First-principles data

## Te2O3F2 [P-1]
r²SCAN+rVV10 results
average Bader volume of Te: 15.6 Å^3
average Bader volume of O: 13.6 Å^3
average Bader volume of F: 13.6 Å^3

## rhombohedral Na₃La₃PaS₈ [R3̄m, rhombohedral]
r²SCAN+rVV10 results
m(Pa): 0.89 Bohr magnetons

## monoclinic Rb₃Cu₈Se₆ [C2/m, monoclinic]
DFT-r2SCAN results
real dielectric function ε1(633 nm): 7.6
imaginary part of the dielectric function at 633 nm: 2.8

## monoclinic LiCuRuF₆ [Pc, monoclinic]
DFT-HSE06 results
max abs(m) in Cu atomic spheres: 0.82 Bohr magnetons
max abs(m) in Ru atomic spheres: 0.65 Bohr magnetons